Calculated properties

Crystal  Symmetry  Theory  Computed minimum vertical band gap [eV]
ordered Sr0.25Ca0.75S  P4/mmm  WC  2.227